Compound	Symmetry	Method	Remark	Mixing enthalpy with respect to Fm3̄m SrO and Fm3̄m CaO [meV atom⁻¹]
CaSr₃O₄	Pm3̄m	PET-OMat-S (machine-learned potential)	-	33.30
CaSrO₂	P4/mmm	HSE06	doubtful: it includes the strain energy of another functional's geometry	50.25